Computed values

cluster of 2 nickel atoms on an octahedrally coordinated (1T) HfS2 monolayer, lowest form found, unreacted with the surface / rev-vdW-DF2 (remark: the same calculation in r2SCAN+rVV10 missed its lab check) / energy per atom to break the cluster up completely into isolated adatoms on the surface -0.40 eV / E_(N−1) + E_1 − E_N (adsorbed clusters and isolated adatom) -0.80 eV / formation energy per metal atom (reference: bulk metal) 0.83 eV